An In atom (bonded to 6 O; 3.43 Å from the defect) at interstitial H (charge +1; as a hydroxyl; nearest metals Zn at 2.5 Å, In at 2.6 Å, In at 2.6 Å, In at 2.7 Å and In at 3.1 Å) in amorphous oxide of In and Zn in the atomic ratio 1:1 was studied in DFT (r2SCAN) (remark: not checked against measurements; a learned potential made the glass; includes a lasting rearrangement of the glass; without the cell's charged background, about 0.2 eV higher per unit of positive charge; with the core hole its sign may differ), where its initial-state chemical shift of the In 1s binding energy from its mean in the defect-free film equals 0.08 eV and its initial-state indium 1s core-electron binding energy minus that of the same atom without the defect equals 0.42 eV.
Within DFT (r2SCAN), an In atom (with a share of the trapped electrons; neighbours O at 2.07, 2.10, 2.11 and 2.21 Å; nearest metal Ga at 2.61 Å; 4.79 Å from the defect) at interstitial H (charge -1; as a hydroxyl; nearest metals Ga at 2.5 Å, Ga at 2.6 Å, In at 2.8 Å, Ga at 2.8 Å and Ga at 3.6 Å) in a-InGaZnO (In:Ga:Zn = 1:4:1) (remark: not checked against measurements; a learned potential made the glass; metals trap two of the electrons, and in HSE06 such forms are almost never as stable as charge +1; without the cell's charged background, about 0.2 eV higher per unit of positive charge; with the core hole its sign may differ) is found to have an initial-state chemical shift of the In 1s binding energy from its mean in the defect-free film of 0.25 eV and an initial-state indium 1s core-electron binding energy minus that of the same atom without the defect of -0.42 eV.
An In atom (neighbours O at 2.04, 2.15, 2.22 and 2.24 Å; H at 1.78 Å; nearest metal Ga at 3.07 Å; 1.78 Å from the defect) at an O vacancy holding one H (charge -1; as H on metal; the missing O was bonded to 2 In and 1 Ga; nearest metals In at 1.9 Å, Ga at 1.9 Å, In at 2.4 Å, Zn at 2.6 Å and Zn at 3.3 Å) in a-InGaZnO (In:Ga:Zn = 2:1:3) was studied in DFT (r2SCAN) (remark: not checked against measurements; a learned potential made the glass; it may ionize in a larger cell; metals trap two of the electrons, and in HSE06 such forms are almost never as stable as charge +1; without the cell's charged background, about 0.2 eV higher per unit of positive charge; with the core hole its sign may differ), where its initial-state chemical shift of the In 1s binding energy from its mean in the defect-free film equals -0.22 eV and its initial-state indium 1s core-electron binding energy minus that of the same atom without the defect equals -0.15 eV.
Within DFT (r2SCAN), an In atom (with a share of the trapped electrons; neighbours O at 2.08, 2.25, 2.36 and 2.49 Å; nearest metal Zn at 2.76 Å; 1.8 Å from the defect) at an O vacancy with one H 4.4 Å away (charge -1; as H on metal; the missing O was bonded to 2 In and 2 Zn; the metals nearest to the vacant site are In at 1.8 Å, In at 2.0 Å, Zn at 2.2 Å, Zn at 3.2 Å and In at 3.5 Å) in amorphous oxide of In and Zn in the atomic ratio 2:1 (remark: not checked against measurements; a learned potential made the glass; the structure isn't a minimum in HSE06; it may ionize in a larger cell; metals trap two of the electrons, and in HSE06 such forms are almost never as stable as charge +1; without the cell's charged background, about 0.2 eV higher per unit of positive charge; with the core hole its sign may differ) is found to have an initial-state chemical shift of the In 1s binding energy from its mean in the defect-free film of 0.46 eV and an initial-state indium 1s core-electron binding energy minus that of the same atom without the defect of 0.54 eV.
An In atom (bonded to 5 O; 3.79 Å from the defect) at interstitial H (charge -1; as H on metal; nearest metals In at 1.9 Å, In at 1.9 Å, Zn at 2.3 Å, In at 2.7 Å and Ga at 3.3 Å) in a-InGaZnO (In:Ga:Zn = 3:2:1) was studied in DFT (r2SCAN) (remark: not checked against measurements; a learned potential made the glass; usually not the lowest form at this charge; without the cell's charged background, about 0.2 eV higher per unit of positive charge; with the core hole its sign may differ), where its initial-state chemical shift of the In 1s binding energy from its mean in the defect-free film equals 0.06 eV and its initial-state indium 1s core-electron binding energy minus that of the same atom without the defect equals -0.18 eV.
Within DFT (r2SCAN), an In atom (bonded to 6 O; 3.68 Å from the defect) at an O vacancy with one H 2.9 Å away (charge -1; as H on metal; the missing O was bonded to 3 In and 1 Zn; the metals nearest to the vacant site are In at 1.9 Å, In at 2.1 Å, Zn at 2.2 Å, In at 2.2 Å and In at 3.6 Å) in amorphous In-Ga-Zn oxide (In:Ga:Zn = 4:1:1) (remark: not checked against measurements; a learned potential made the glass; it may ionize in a larger cell; metals trap two of the electrons, and in HSE06 such forms are almost never as stable as charge +1; without the cell's charged background, about 0.2 eV higher per unit of positive charge; with the core hole its sign may differ) is found to have an initial-state chemical shift of the In 1s binding energy from its mean in the defect-free film of -0.10 eV and an initial-state indium 1s core-electron binding energy minus that of the same atom without the defect of 0.04 eV.
An In atom (neighbours O at 2.06, 2.13, 2.13, 2.18, 2.22 and 2.30 Å; nearest metal In at 3.16 Å) in amorphous In-Ga oxide (In:Ga = 2:1) (defect-free, quenched sample 7) was studied in DFT (r2SCAN) (remark: not checked against measurements; a learned potential made the glass), where its initial-state chemical shift of the In 1s binding energy from its mean in the defect-free film equals -0.30 eV.
An In atom (bonded to 6 O; 3.70 Å from the defect) at an O vacancy holding one H (charge -1; as H on metal; the missing O was bonded to 3 In and 1 Zn; nearest metals Zn at 1.8 Å, In at 1.9 Å, Zn at 2.0 Å, In at 2.8 Å and In at 3.7 Å) in amorphous In-Zn oxide (In:Zn = 1:3) was studied in DFT (r2SCAN) (remark: not checked against measurements; a learned potential made the glass; it may ionize in a larger cell; metals trap two of the electrons, and in HSE06 such forms are almost never as stable as charge +1; includes a lasting rearrangement of the glass; without the cell's charged background, about 0.2 eV higher per unit of positive charge; with the core hole its sign may differ), where its initial-state chemical shift of the In 1s binding energy from its mean in the defect-free film equals 0.05 eV and its initial-state indium 1s core-electron binding energy minus that of the same atom without the defect equals -0.09 eV.
Within DFT (r2SCAN), an In atom (bonded to 6 O; 3.74 Å from the defect) at interstitial H (charge +1; as a hydroxyl; nearest metals Ga at 2.4 Å, In at 2.6 Å, In at 2.7 Å, In at 3.4 Å and In at 3.6 Å) in amorphous oxide of In and Ga in the atomic ratio 3:1 (remark: not checked against measurements; a learned potential made the glass; without the cell's charged background, about 0.2 eV higher per unit of positive charge; with the core hole its sign may differ) is found to have an initial-state chemical shift of the In 1s binding energy from its mean in the defect-free film of 0.02 eV and an initial-state indium 1s core-electron binding energy minus that of the same atom without the defect of 0.03 eV.
Within DFT (r2SCAN), an In atom (neighbours O at 2.15, 2.20, 2.21, 2.21 and 2.45 Å; H at 1.83 Å; nearest metal In at 3.00 Å; 1.83 Å from the defect) at an O vacancy holding two H (charge 0; as two H on metals; the missing O was bonded to 1 In and 2 Ga; nearest metals Ga at 1.8 Å, In at 2.2 Å, Ga at 2.4 Å, Ga at 3.4 Å and Ga at 3.8 Å) in amorphous In-Ga-Zn oxide (In:Ga:Zn = 2:3:1) (remark: not checked against measurements; a learned potential made the glass; with the core hole its sign may differ) is found to have an initial-state chemical shift of the In 1s binding energy from its mean in the defect-free film of 0.29 eV and an initial-state indium 1s core-electron binding energy minus that of the same atom without the defect of -0.33 eV.
Within DFT (r2SCAN), an In atom (bonded to 5 O; to 6 O without the defect; 2.32 Å from the defect) at an O vacancy holding one H (charge +1; as H on metal; the missing O was bonded to 1 In and 3 Zn; nearest metals Zn at 1.9 Å, Zn at 2.0 Å, In at 2.3 Å, Zn at 2.6 Å and Zn at 3.4 Å) in amorphous oxide of In and Zn in the atomic ratio 1:2 (remark: not checked against measurements; a learned potential made the glass; without the cell's charged background, about 0.2 eV higher per unit of positive charge; with the core hole its sign may differ) is found to have an initial-state chemical shift of the In 1s binding energy from its mean in the defect-free film of 0.13 eV and an initial-state indium 1s core-electron binding energy minus that of the same atom without the defect of 0.36 eV.
An In atom (bonded to 5 O; 3.82 Å from the defect) at interstitial H (charge -1; as H on metal; nearest metals In at 1.8 Å, In at 2.0 Å, Ga at 2.8 Å, Ga at 2.8 Å and In at 3.2 Å) in amorphous oxide of In and Ga in the atomic ratio 1:5 was studied in DFT (r2SCAN) (remark: not checked against measurements; a learned potential made the glass; usually not the lowest form at this charge; includes a lasting rearrangement of the glass; without the cell's charged background, about 0.2 eV higher per unit of positive charge; with the core hole its sign may differ), where its initial-state chemical shift of the In 1s binding energy from its mean in the defect-free film equals 0.34 eV and its initial-state indium 1s core-electron binding energy minus that of the same atom without the defect equals -0.07 eV.
Within DFT (r2SCAN), an In atom (neighbours O at 2.13, 2.13, 2.16, 2.19, 2.23 and 2.24 Å; nearest metal Zn at 2.95 Å) in a-InGaZnO (In:Ga:Zn = 5:1:6) (quenched, defect-free, sample ID 6) (remark: not checked against measurements; a learned potential made the glass) is found to have an initial-state chemical shift of the In 1s binding energy from its mean in the defect-free film of -0.39 eV.
An In atom (with a share of the trapped electrons; neighbours O at 2.11, 2.21, 2.21 and 2.57 Å; nearest metal Zn at 2.55 Å; 3.24 Å from the defect) at interstitial H (charge -1; as a hydroxyl; nearest metals Zn at 2.4 Å, Zn at 2.4 Å, Zn at 2.7 Å, Zn at 2.7 Å and Zn at 3.0 Å) in amorphous In-Zn oxide (In:Zn = 1:5) was studied in DFT (r2SCAN) (remark: not checked against measurements; a learned potential made the glass; it may ionize in a larger cell; metals trap two of the electrons, and in HSE06 such forms are almost never as stable as charge +1; includes a lasting rearrangement of the glass; without the cell's charged background, about 0.2 eV higher per unit of positive charge; with the core hole its sign may differ), where its initial-state chemical shift of the In 1s binding energy from its mean in the defect-free film equals 0.35 eV and its initial-state indium 1s core-electron binding energy minus that of the same atom without the defect equals 0.16 eV.
Within DFT (r2SCAN), an In atom (bonded to 5 O; to 6 O without the defect; 3.34 Å from the defect) at interstitial H (charge -1; as H on metal; nearest metals Ga at 1.8 Å, In at 2.1 Å, In at 2.4 Å, In at 3.3 Å and Ga at 3.5 Å) in amorphous oxide of In and Ga in the atomic ratio 1:2 (remark: not checked against measurements; a learned potential made the glass; usually not the lowest form at this charge; includes a lasting rearrangement of the glass; without the cell's charged background, about 0.2 eV higher per unit of positive charge; with the core hole its sign may differ) is found to have an initial-state chemical shift of the In 1s binding energy from its mean in the defect-free film of 0.09 eV and an initial-state indium 1s core-electron binding energy minus that of the same atom without the defect of 0.27 eV.
Within DFT (r2SCAN), an In atom (with a share of the trapped electrons; neighbours O at 2.00, 2.17, 2.30 and 2.65 Å; nearest metal In at 2.88 Å; 4.3 Å from the defect) at interstitial H (charge -1; as a hydroxyl; nearest metals In at 2.7 Å, In at 2.8 Å, In at 2.8 Å, In at 3.0 Å and In at 3.0 Å) in a-InGaZnO (In:Ga:Zn = 10:1:1) (remark: not checked against measurements; a learned potential made the glass; metals trap two of the electrons, and in HSE06 such forms are almost never as stable as charge +1; includes a lasting rearrangement of the glass; without the cell's charged background, about 0.2 eV higher per unit of positive charge; with the core hole its sign may differ) is found to have an initial-state chemical shift of the In 1s binding energy from its mean in the defect-free film of 0.53 eV and an initial-state indium 1s core-electron binding energy minus that of the same atom without the defect of 0.35 eV.
Within DFT (r2SCAN), an In atom (bonded to 5 O; 3.41 Å from the defect) at interstitial H (charge -1; as a hydroxyl; nearest metals Zn at 2.5 Å, In at 2.6 Å, In at 2.9 Å, In at 2.9 Å and In at 3.0 Å) in amorphous oxide of In and Zn in the atomic ratio 5:1 (remark: not checked against measurements; a learned potential made the glass; it may ionize in a larger cell; metals trap two of the electrons, and in HSE06 such forms are almost never as stable as charge +1; without the cell's charged background, about 0.2 eV higher per unit of positive charge; with the core hole its sign may differ) is found to have an initial-state chemical shift of the In 1s binding energy from its mean in the defect-free film of 0.33 eV and an initial-state indium 1s core-electron binding energy minus that of the same atom without the defect of -0.10 eV.
An In atom (bonded to 4 O and 1 H; to 5 O without the defect; 1.96 Å from the defect) at interstitial H (charge -1; as H on metal; nearest metals Zn at 1.8 Å, In at 2.0 Å, Zn at 2.0 Å, Ga at 3.1 Å and Zn at 3.6 Å) in amorphous In-Ga-Zn oxide (In:Ga:Zn = 1:3:2) was studied in DFT (r2SCAN) (remark: not checked against measurements; a learned potential made the glass; usually not the lowest form at this charge; includes a lasting rearrangement of the glass; without the cell's charged background, about 0.2 eV higher per unit of positive charge; with the core hole its sign may differ), where its initial-state chemical shift of the In 1s binding energy from its mean in the defect-free film equals 0.26 eV and its initial-state indium 1s core-electron binding energy minus that of the same atom without the defect equals 0.51 eV.
Within DFT (r2SCAN), an In atom (bonded to 6 O; 3.75 Å from the defect) at an O vacancy with one H 2.2 Å away (charge -1; as H on metal; the missing O was bonded to 4 In; the metals nearest to the vacant site are In at 1.8 Å, In at 2.0 Å, In at 2.4 Å, In at 2.6 Å and In at 3.7 Å) in a-InGaZnO (In:Ga:Zn = 3:1:1) (remark: not checked against measurements; a learned potential made the glass; it may ionize in a larger cell; metals trap two of the electrons, and in HSE06 such forms are almost never as stable as charge +1; without the cell's charged background, about 0.2 eV higher per unit of positive charge; with the core hole its sign may differ) is found to have an initial-state chemical shift of the In 1s binding energy from its mean in the defect-free film of 0.12 eV and an initial-state indium 1s core-electron binding energy minus that of the same atom without the defect of 0.06 eV.
Within DFT (r2SCAN), an In atom (bonded to 6 O; 2.77 Å from the defect) at interstitial H (charge +1; as a hydroxyl; nearest metals Ga at 2.4 Å, Ga at 2.7 Å, In at 2.8 Å, In at 2.8 Å and In at 2.8 Å) in amorphous oxide of In and Ga in the atomic ratio 1:1 (remark: not checked against measurements; a learned potential made the glass; without the cell's charged background, about 0.2 eV higher per unit of positive charge; with the core hole its sign may differ) is found to have an initial-state chemical shift of the In 1s binding energy from its mean in the defect-free film of 0.26 eV and an initial-state indium 1s core-electron binding energy minus that of the same atom without the defect of 0.31 eV.
Within DFT (r2SCAN), an In atom (bonded to 5 O; 2.94 Å from the defect) at interstitial H (charge +1; as a hydroxyl; nearest metals In at 2.5 Å, Ga at 2.5 Å, Zn at 2.9 Å, In at 2.9 Å and In at 3.1 Å) in a-InGaZnO (In:Ga:Zn = 5:1:3) (remark: not checked against measurements; a learned potential made the glass; includes a lasting rearrangement of the glass; without the cell's charged background, about 0.2 eV higher per unit of positive charge; with the core hole its sign may differ) is found to have an initial-state chemical shift of the In 1s binding energy from its mean in the defect-free film of 0.23 eV and an initial-state indium 1s core-electron binding energy minus that of the same atom without the defect of -0.10 eV.
Within DFT (r2SCAN), an In atom (bonded to 6 O; 3.91 Å from the defect) at an O vacancy holding one H (charge -1; as H on metal; the missing O was bonded to 1 In, 1 Ga and 1 Zn; nearest metals Ga at 1.5 Å, In at 1.8 Å, Zn at 2.1 Å, In at 3.6 Å and In at 3.6 Å) in a-InGaZnO (In:Ga:Zn = 2:1:1) (remark: not checked against measurements; a learned potential made the glass; it may ionize in a larger cell; metals trap two of the electrons, and in HSE06 such forms are almost never as stable as charge +1; without the cell's charged background, about 0.2 eV higher per unit of positive charge; with the core hole its sign may differ) is found to have an initial-state chemical shift of the In 1s binding energy from its mean in the defect-free film of -0.30 eV and an initial-state indium 1s core-electron binding energy minus that of the same atom without the defect of -0.09 eV.
Within DFT (r2SCAN), an In atom (with a share of the trapped electrons; neighbours O at 2.12, 2.16, 2.30 and 2.32 Å; nearest metal Ga at 2.66 Å; 1.63 Å from the defect) at an O vacancy holding one H (charge -1; as H on metal; the missing O was bonded to 1 In, 1 Ga and 2 Zn; nearest metals In at 1.6 Å, Ga at 1.6 Å, Zn at 2.5 Å, Ga at 2.9 Å and Zn at 2.9 Å) in a-InGaZnO (In:Ga:Zn = 1:1:2) (remark: not checked against measurements; a learned potential made the glass; metals trap two of the electrons, and in HSE06 such forms are almost never as stable as charge +1; without the cell's charged background, about 0.2 eV higher per unit of positive charge; with the core hole its sign may differ) is found to have an initial-state chemical shift of the In 1s binding energy from its mean in the defect-free film of 0.01 eV and an initial-state indium 1s core-electron binding energy minus that of the same atom without the defect of 0.05 eV.